DFT results

Within r²SCAN+rVV10, the cubic Ni$_{6}$In$_{2}$N (111) surface in Fm-3m (17.3 Å slab) is found to have a surface energy of 1.63 J/m2.
the monoclinic PtNi$_{2}$ (100) surface in C2/m (15.4 Å slab) was studied in LDA (remark: doubtful: it includes the strain energy of another functional's geometry), where its surface energy equals 3.18 J/m2.
the ilmenite-type ZnSnO$_{3}$ (10-11) surface in R-3 (13.1 Å slab) was studied in HSE06, where its surface energy equals 1.71 J/m2.
Within HSE06, the monoclinic Cu$_{5}$Ge (100) surface in C2/m (11.4 Å slab) (remark: doubtful: it includes the strain energy of another functional's geometry) is found to have a surface energy of 1.33 J/m2.
Within SevenNet-0 (machine-learned potential), the trigonal Cu$_{3}$In$_{2}$ (0001) surface in P-3m1 (16.1 Å slab) is found to have a surface energy of 0.46 J/m2.
Within LDA, the tetragonal Y$_{5}$GeTe$_{4}$ (001) surface in I4/m (9.0 Å slab) (remark: doubtful: it includes the strain energy of another functional's geometry) is found to have a surface energy of 0.66 J/m2.
the trigonal Tl$_{2}$ZrF$_{6}$ (10-10) surface in P-3m1 (5.3 Å slab) was studied in HSE06, where its surface energy equals 0.11 J/m2.
Within r2SCAN, the orthorhombic ZnSi$_{2}$O$_{5}$ (001) surface in Cmcm (4.9 Å slab) is found to have a surface energy of 0.80 J/m2.
Within r2SCAN, the orthorhombic Zr$_{5}$FePt$_{2}$ (100) surface in Pbam (3.6 Å slab) is found to have a surface energy of 1.51 J/m2.
The (11-20) surface of YCuS2 in P3m1 (7.7 Å film) was studied in HSE06, where its surface energy equals 0.66 J/m2.
the trigonal Li$_{2}$SrSe$_{2}$ (11-20) surface in P-3m1 (10.7 Å slab) was studied in r2SCAN, where its surface energy equals 0.61 J/m2.
Within MACE-MPA-0 (machine-learned potential), the orthorhombic TlO$_{4}$Cl (010) surface in Pnma (8.6 Å slab) is found to have a surface energy of 0.14 J/m2.
Within SevenNet-0 (machine-learned potential), the rhombohedral Cu$_{2}$Sb$_{3}$ (10-11) surface in R-3c (8.4 Å slab) is found to have a surface energy of 0.34 J/m2.
Within PET-OMat-S (machine-learned potential), the tetragonal HfZrAg (110) surface in I4mm (9.0 Å slab) is found to have a surface energy of 1.65 J/m2.
Within r2SCAN, the orthorhombic RhPt$_{5}$ (100) surface in Cmmm (9.7 Å slab) is found to have a surface energy of 2.15 J/m2.
the orthorhombic Au$_{4}$Ag$_{3}$ (110) surface in Immm (11.7 Å slab) was studied in LDA (remark: doubtful: it includes the strain energy of another functional's geometry), where its surface energy equals 1.40 J/m2.
Within HSE06, the orthorhombic Ca$_{3}$Ga$_{2}$Ge$_{2}$ (010) surface in Immm (11.1 Å slab) (remark: doubtful: it includes the strain energy of another functional's geometry) is found to have a surface energy of 1.00 J/m2.
Within r2SCAN, the tetragonal Na$_{4}$InBr$_{5}$ (100) surface in I4/m (4.8 Å slab) is found to have a surface energy of 0.21 J/m2.
the tetragonal Ti$_{2}$Cr (101) surface in I4/mmm (11.6 Å slab) was studied in PET-OMat-S (machine-learned potential), where its surface energy equals 2.32 J/m2.
The (10-10) surface of BaNiGa2 in R-3m (7.2 Å film) was studied in r2SCAN, where its surface energy equals 0.98 J/m2.
the rhombohedral CdAl$_{4}$Sb$_{4}$S (11-20) surface in R3m (6.5 Å slab) was studied in HSE06, where its surface energy equals 0.59 J/m2.
Within HSE06, the (100) surface of La3Zn2Ga in Cmmm (5.2 Å film) (remark: doubtful: it includes the strain energy of another functional's geometry) is found to have a surface energy of 0.84 J/m2.
the monoclinic PbCO$_{2}$Cl (110) surface in C2/m (4.1 Å slab) was studied in PET-MAD-S 1.6 (machine-learned potential), where its surface energy equals 0.20 J/m2.
Within HSE06, the tetragonal MgSc$_{2}$Au$_{2}$ (100) surface in P4/mbm (15.3 Å slab) (remark: doubtful: it includes the strain energy of another functional's geometry) is found to have a surface energy of 1.51 J/m2.
Within r2SCAN, the orthorhombic TaAsTe (001) surface in Immm (12.9 Å slab) is found to have a surface energy of 1.16 J/m2.
Within PET-MAD-S 1.6 (machine-learned potential), the (100) surface of Cs2TiBr5I in I4mm (7.7 Å film) is found to have a surface energy of 0.10 J/m2.
Within HSE06, the tetragonal Be$_{4}$CdTe$_{5}$ (100) surface in I-4m2 (8.1 Å slab) is found to have a surface energy of 0.35 J/m2.
Within PET-OMAD-S (machine-learned potential), the rhombohedral Cd$_{2}$Zn$_{3}$STe$_{4}$ (11-20) surface in R3m (4.3 Å slab) is found to have a surface energy of 0.18 J/m2.
Within PET-OMat-S (machine-learned potential), the rhombohedral BaRh$_{2}$Zn (11-20) surface in R3m (8.7 Å slab) is found to have a surface energy of 1.00 J/m2.
Within r2SCAN, the hexagonal Hf$_{2}$Co$_{3}$Al (10-10) surface in P6$_{3}$/mmc (13.0 Å slab) (remark: doubtful: the cells may be in different spin or electronic states, so their differences needn't come from the stated change) is found to have a surface energy of 2.67 J/m2.
the orthorhombic Ga$_{2}$NP (110) surface in Pmc2$_{1}$ (15.2 Å slab) was studied in HSE06, where its surface energy equals 0.68 J/m2.
Within r2SCAN, the hexagonal Cu$_{3}$Ge (0001) surface in P6$_{3}$/mmc (12.5 Å slab) is found to have a surface energy of 1.04 J/m2.